DFT results

hybrid DFT (HSE06) predicts that Ba<sub>2</sub>LaNdN<sub>2</sub> (P4mm) (remark: doubtful: it includes the strain energy of another functional's geometry) has a BaLaN–BaNdN mixing energy (P4/nmm endmembers as reference) of -12.94 meV per atom.